Computed values

Na2ZrSn3Se6 (C2/m)
functional: r2SCAN+rVV10
first-neighbor distance r(Zr–Se): 2.70 Å
first-neighbor distance r(Sn–Se): 2.86 Å
first-neighbor distance r(Na–Se): 2.95 Å

Sr2RuCuN (P4/mmm)
functional: DFT-r2SCAN
second-order elastic constant C11: 114 GPa
second-order elastic constant C12: 20.4 GPa
second-order elastic constant C13: 28.1 GPa
second-order elastic constant C33: 340 GPa
second-order elastic constant C44: 22.2 GPa
second-order elastic constant C66: 22.5 GPa

MoCrNiRu (Pmmm, #47), Mössbauer signal from 99Ru nuclei
functional: DFT-r2SCAN
isomer shift (IS) at the Ru site relative to Ru metal: 0.13 mm/s
quadrupole coupling eQV_zz at the Ru site: -0.20 mm/s
electric field gradient Vzz at Ru: -2.57 ×10²¹ V/m²
Ru quadrupolar asymmetry parameter ηQ: 0.16

ordered CuI0.5Cl1.5 (Pm, #6)
functional: r2SCAN+U+rVV10
magnetic moment: 0.0 μB/atom